CuCrS2 (space group R3m) by LDA (remark: without LO-TO splitting) => highest zone-center phonon 420 cm⁻¹
wurtzite MgSe (space group P6_3mc), sheared by +5.4% between the [0001] and [11-20] axes by PBEsol (remark: without LO-TO splitting) => highest zone-center phonon 289 cm⁻¹
TiTaSiGe (space group Pmmm) by PET-OMat-S (machine-learned potential) (remark: without LO-TO splitting) => highest zone-center phonon 354 cm⁻¹
AlGa (space group P4/mmm) by LDA (remark: without LO-TO splitting) => highest zone-center phonon 235 cm⁻¹